Calculations on an ordered alloy with Cd on 1 of 16 Cu sites in Cu [Fm-3m] (neutral Cu15Cd cell of symmetry Im-3m, in tension along [110], other stresses relaxed) with r2SCAN meta-GGA yield a lateral strain in the [001] direction at 1% elongation of -0.9 %, a lateral strain in the [001] direction at 2.5% elongation of -2.2 %, a lateral strain in the [001] direction at 5% elongation of -4.6 %, a lateral strain in the [001] direction at 6.2% elongation of -6.0 %, a lateral strain in the [001] direction at 7.5% elongation of -7.4 % and a lateral strain in the [001] direction at 10% elongation of -10.8 %.

Calculations on an ordered alloy with Zr substituting for 1 of 16 Ru atoms in Ru [P6_3/mmc, hexagonal] (electrically neutral P-6m2 cell of Ru15Zr, tensile test along [0001], fully relaxed apart from the imposed strain) with r2SCAN meta-GGA (remark: run without spin, though a magnetic state lies lower at the highest stress) yield a lateral strain in the [2-1-10] direction at 1% elongation of -0.2 %, a lateral strain in the [2-1-10] direction at 2.5% elongation of -0.6 %, a lateral strain in the [2-1-10] direction at 5% elongation of -1.1 %, a lateral strain in the [2-1-10] direction at 7.5% elongation of -1.5 %, a lateral strain in the [2-1-10] direction at 8.8% elongation of -1.7 % and a lateral strain in the [2-1-10] direction at 10% elongation of -1.9 %.

Calculations on cubic PtAl2 [Fm-3m, cubic] (fluorite lattice, [111] tensile loading under constant 4 GPa hydrostatic confinement, all other strains free to relax, stress and strain as increments from the hydrostatic preload) with r2SCAN meta-GGA yield a lateral strain in the [1-10] direction at 1% elongation of -0.4 %, a lateral strain in the [1-10] direction at 2.5% elongation of -0.9 %, a lateral strain in the [1-10] direction at 5% elongation of -1.8 %, a lateral strain in the [1-10] direction at 7.5% elongation of -2.7 %, a lateral strain in the [1-10] direction at 10% elongation of -3.6 % and a lateral strain in the [1-10] direction at 12.5% elongation of -4.5 %.

Calculations on tetragonal TiO2 [P4_2/mnm, tetragonal] (rutile-type, [001] uniaxial tension, all other stress components relaxed) with r2SCAN meta-GGA (remark: past the first instability in r2SCAN) yield a lateral strain normal to both the tensile axis and [100] at 30% elongation of -7.2 %, a lateral strain normal to both the tensile axis and [100] at 32.5% elongation of -7.4 %, a lateral strain normal to both the tensile axis and [100] at 35% elongation of -7.7 %, a lateral strain normal to both the tensile axis and [100] at 37.5% elongation of -7.9 %, a lateral strain normal to both the tensile axis and [100] at 40% elongation of -8.0 % and a lateral strain normal to both the tensile axis and [100] at 42.5% elongation of -8.2 %.

With r2SCAN meta-GGA, we obtain for cubic ZnS [F-43m, cubic] (stretched along [100], otherwise unconstrained) a lateral strain in the [010] direction at 1% elongation of -0.4 %, a lateral strain in the [010] direction at 2.5% elongation of -0.9 %, a lateral strain in the [010] direction at 5% elongation of -1.8 %, a lateral strain in the [010] direction at 7.5% elongation of -2.6 %, a lateral strain in the [010] direction at 10% elongation of -3.3 % and a lateral strain in the [010] direction at 12.5% elongation of -4.0 %.

With r2SCAN meta-GGA, we obtain for an ordered alloy with Si substituting for 1 of 16 Ge atoms in Ge [Fd-3m, cubic] (electrically neutral R3m cell of Ge15Si, tensile test along [111], fully relaxed apart from the imposed strain) a lateral strain normal to both the tensile axis and [1-10] at 1% elongation of -0.2 %, a lateral strain normal to both the tensile axis and [1-10] at 2.5% elongation of -0.4 %, a lateral strain normal to both the tensile axis and [1-10] at 5% elongation of -0.6 %, a lateral strain normal to both the tensile axis and [1-10] at 7.5% elongation of -0.8 %, a lateral strain normal to both the tensile axis and [1-10] at 10% elongation of -1.0 % and a lateral strain normal to both the tensile axis and [1-10] at 12.5% elongation of -1.1 %.

Calculations on an ordered alloy with Bi substituting for 1 of 16 W atoms in W [Im-3m, cubic] (W15Bi cell in Pm-3m, no net charge, uniaxial-stress tension in [100], other stress components zero) with r2SCAN meta-GGA yield a lateral strain normal to both the tensile axis and [010] at 15% elongation of -4.8 %, a lateral strain normal to both the tensile axis and [010] at 17.5% elongation of -5.7 % and a lateral strain normal to both the tensile axis and [010] at 20% elongation of -6.8 %.